Rb3MnSc2S6 [#12]
functional: r2SCAN
nearest neighbours (Mn–S): 2.44 Å
nearest neighbours (Sc–S): 2.56 Å
nearest neighbours (Rb–S): 3.21 Å

Cs2KAlP2 [Ibam]
functional: HSE06
computed band gap: 1.89 eV

Rb2BeTe2 [Ibam]
functional: r²SCAN+rVV10
mean Bader basin volume (Rb): 30.8 Å³
mean Bader basin volume (Be): 3.4 Å³
mean Bader basin volume (Te): 55.9 Å³

Zr2TaC3 [#139]
functional: r2SCAN
wavelength (dip in reflectance): 720 nm
reflectance (dip in reflectance): 30 %

SrPb5Se6 [C2/m]
functional: r²SCAN+rVV10
energy of formation: -0.95 eV/atom

C12H13N3O2S [#2]
functional: HSE06
computed band gap: 3.76 eV

Zn2GaF8 [P-1]
functional: HSE06
computed least direct gap: 0.50 eV

K2CePuO4 [#10]
functional: r²SCAN+U
mean Bader charge (K): 0.80 e
mean Bader charge (Ce): 2.01 e
mean Bader charge (Pu): 2.01 e
mean Bader charge (O): -1.41 e

SrHgSn [#186]
functional: r2SCAN
elastic constant (C11): 90.6 GPa
elastic constant (C12): 35.3 GPa
elastic constant (C13): 29.5 GPa
elastic constant (C33): 29.4 GPa
elastic constant (C44): 34.6 GPa

Ba2CdAs2 [#36]
functional: r²SCAN+rVV10
elastic constant (C11): 83.7 GPa
elastic constant (C12): 26.0 GPa
elastic constant (C13): 27.3 GPa
elastic constant (C22): 62.5 GPa
elastic constant (C23): 29.0 GPa
elastic constant (C33): 54.9 GPa

Sc2Ir5Sn [#55]
functional: r2SCAN
interband ε2 (3 eV): 23
interband ε2 (5 eV): 10

CsSrCrO4 [P21/m]
functional: HSE06
sizes of the largest moments within atomic spheres (Cr): 0.77 μB